First-principles data

[HSE06 with r2SCAN's spin-orbit shift] Mo0.25W0.75S2 on PtSeTe: computed energy gap of PtSeTe = 1.13 eV, computed energy gap of Mo0.25W0.75S2 = 2.05 eV
[HSE06 with r2SCAN's spin-orbit shift] vertical zirconium diselenide/platinum diselenide heterostructure of monolayers: computed energy gap of PtSe2 = 1.74 eV, computed energy gap of ZrSe2 = 1.08 eV
[HSE06 with r2SCAN's spin-orbit shift] vertical carbon monofluoride/In2Se3-tet heterostructure of monolayers: computed energy gap of In2Se3-tet = 1.50 eV, computed energy gap of CF = 4.91 eV
[HSE06 with r2SCAN's spin-orbit shift] vertical gallium(II) sulfide/hafnium nitride iodide heterostructure of monolayers: computed energy gap of HfNI = 1.37 eV, computed energy gap of GaS = 3.30 eV
[HSE06 with r2SCAN's spin-orbit shift] vertical magnesium iodide/PbFI heterostructure of monolayers: computed energy gap of PbFI = 2.77 eV, computed energy gap of MgI2 = 4.25 eV
[HSE06 with r2SCAN's spin-orbit shift] vertical boron nitride/MoSi2N4 heterostructure of monolayers: computed energy gap of MoSi2N4 = 2.40 eV, computed energy gap of BN = 5.65 eV
[HSE06 with r2SCAN's spin-orbit shift] vertical zirconium nitride chloride/indium monoselenide heterostructure of monolayers: computed energy gap of InSe = 2.39 eV, computed energy gap of ZrNCl = 2.88 eV
[HSE06 with r2SCAN's spin-orbit shift] vertical tungsten sulfoselenide/HfSSe heterostructure of monolayers: computed energy gap of HfSSe = 1.41 eV, computed energy gap of WSeS = 1.90 eV
[HSE06 with r2SCAN's spin-orbit shift] vertical PtTeSe/MoTeSe heterostructure of monolayers: computed energy gap of MoTeSe = 1.59 eV, computed energy gap of PtTeSe = 1.13 eV
[HSE06 with r2SCAN's spin-orbit shift] vertical tin diselenide/bismuth tellurobromide heterostructure of monolayers: computed energy gap of BiTeBr = 1.41 eV, computed energy gap of SnSe2 = 1.45 eV
[HSE06 with r2SCAN's spin-orbit shift] vertical MoTeS/Mo0.25W0.75Se2 heterostructure of monolayers: computed energy gap of Mo0.25W0.75Se2 = 1.74 eV, computed energy gap of MoTeS = 1.49 eV
[HSE06 with r2SCAN's spin-orbit shift] vertical hafnium triselenide/tin diselenide heterostructure of monolayers: computed energy gap of SnSe2 = 1.45 eV, computed energy gap of HfSe3 = 1.05 eV